Computed values

Q: What does PBEsol + Landauer transport give for the Mn-doped Σ3 (111)[1-10] coherent twin grain boundary of fcc Cu (solute in place of Cu, solute density per area 1.51 nm⁻²) (remark: the same calculation in r2SCAN missed its lab check on pure metals' clean boundaries; the solute hardly binds there; the solute's site lies off the boundary plane; what a magnetic solute adds depends strongly on the functional; may not be converged)?
A: The spin-up areal resistance is 0.0847 fΩ m² and the RA_↓ is 0.348 fΩ m².

Task: estimate the PBEsol + Landauer transport result for the (22-43) symmetric tilt grain boundary about the [1-100] axis in hcp Ti (remark: the same calculation in r2SCAN missed its lab check; its magnetic state is unsure).
Answer: spin-up areal resistance 5.21 fΩ m² and RA_↓ 5.21 fΩ m²